Simulation summary

* aqueous Y(OH)F(H2O)-OY(OH)2(H2O), before any attack on the bond shown by the dash: B3LYP-D4/C-PCM Y-O distance (bond to the leaving group) 2.242 Å
* fourth transition state in the aqueous cleavage of the Y-O bond of YCl<sub>2</sub>(H<sub>2</sub>O)-OY(OH)<sub>2</sub>(H<sub>2</sub>O) (a cluster model of Y<sub>2</sub>O<sub>3</sub>) by H<sub>3</sub>PO<sub>4</sub>, 3 further explicit waters, etchant at 1 mol/L, a path on which the metal first binds the new group; at this point: Y-O breaks: B3LYP-D4/C-PCM Y-O distance (bond to the leaving group) 3.060 Å, magnitude of the imaginary frequency 113 cm-1